| Crystal | Symmetry | Case | Method | Result |
|---|---|---|---|---|
| ordered CdSn₀.₅Ge₀.₅P₂(100) surface | I4̄ | 8.7 Å thick layer | HSE | computed direct band gap 1.377 eV |
| PdPt₂Al | P4/mmm | - | EAM (force field) | cell volume per atom 14.9 Å3/atom |